DFT results

Formula & Symmetry & Method & Result \\
\hline
Rb2KAgF6 & I4/m, #87 & DFT-r2SCAN & electron density of states mass 21 m_e; effective density of conduction states at 300 K 2.3e+21 per cm³; distance to the next conduction band of its spin 0.03 eV; hole density of states mass 32 m_e; effective density of valence states at 300 K 4.6e+21 per cm³; distance to the next valence band of its spin 0.04 eV \\
sulvanite-type Cu3NbTe4 & - & r²SCAN+rVV10 & electron density of states mass 2.3 m_e; effective density of conduction states at 300 K 8.7e+19 per cm³; distance to the next conduction band 0.40 eV; hole mass 0.56 m_e; hole density of states mass 1.2 m_e; effective density of valence states at 300 K 3.2e+19 per cm³ \\
Mn2OF3 & Imma, #74 & r²SCAN+U & electron density of states mass 0.98 m_e; effective density of conduction states at 300 K 2.4e+19 per cm³; distance to the next conduction band of its spin 0.62 eV; distance to the conduction bottom of the other spin 2.59 eV; hole mass 2.2 m_e; hole density of states mass 4.0 m_e \\
infinite-layer CaCuO2 & - & DFT-r2SCAN & electron density of states mass 1.6 m_e; effective density of conduction states at 300 K 5.1e+19 per cm³; distance to the next conduction band of its spin 4.29 eV; hole mass 0.46 m_e; hole density of states mass 4.0 m_e; effective density of valence states at 300 K 2e+20 per cm³ \\
Mn2(PO4)Cl & Pna21 & r²SCAN+U & electron density of states mass 0.46 m_e; effective density of conduction states at 300 K 7.8e+18 per cm³; distance to the next conduction band of its spin 0.63 eV; hole mass 22 m_e; hole density of states mass 14 m_e; effective density of valence states at 300 K 1.3e+21 per cm³ \\
AcOI & P4/nmm, #129 & r²SCAN+rVV10 & electron density of states mass 0.62 m_e; effective density of conduction states at 300 K 1.2e+19 per cm³; distance to the next conduction band 0.05 eV; hole mass 1.5 m_e; hole density of states mass 2.9 m_e; effective density of valence states at 300 K 1.3e+20 per cm³ \\
CsHgRhCl6 & P312, #149 & r²SCAN+rVV10 & electron density of states mass 11 m_e; effective density of conduction states at 300 K 8.7e+20 per cm³; distance to the next conduction band 0.01 eV; hole mass 9.0 m_e; hole density of states mass 18 m_e; effective density of valence states at 300 K 1.8e+21 per cm³ \\
FeSi-type OsSi & P2_13, #198 & DFT-r2SCAN & electron density of states mass 11 m_e; effective density of conduction states at 300 K 8.6e+20 per cm³; distance to the next conduction band 0.00 eV; hole mass 1.0 m_e; hole density of states mass 3.4 m_e; effective density of valence states at 300 K 1.6e+20 per cm³ \\
Na3Dy3SnSe8 & R-3m, #166 & r²SCAN+rVV10 & electron density of states mass 0.26 m_e; effective density of conduction states at 300 K 3.3e+18 per cm³; distance to the next conduction band 2.05 eV; hole mass 0.78 m_e; hole density of states mass 1.7 m_e; effective density of valence states at 300 K 5.6e+19 per cm³ \\
RbNa2NiO2 & I4/mmm, #139 & DFT-r2SCAN & electron density of states mass 18 m_e; effective density of conduction states at 300 K 1.9e+21 per cm³; distance to the next conduction band of its spin 0.75 eV; hole mass 9.3 m_e; hole density of states mass 7.8 m_e; effective density of valence states at 300 K 5.5e+20 per cm³ \\
SrSeF6 & R-3m, #166 & DFT-r2SCAN & electron density of states mass 6.1 m_e; effective density of conduction states at 300 K 3.8e+20 per cm³; distance to the next conduction band 0.00 eV; hole mass 1.6 m_e; hole density of states mass 2.6 m_e; effective density of valence states at 300 K 1.1e+20 per cm³ \\
CsPrHgSe3 & Cmcm, #63 & r²SCAN+rVV10 & electron density of states mass 0.28 m_e; effective density of conduction states at 300 K 3.8e+18 per cm³; distance to the next conduction band 0.79 eV; hole mass 0.80 m_e; hole density of states mass 1.1 m_e; effective density of valence states at 300 K 2.9e+19 per cm³ \\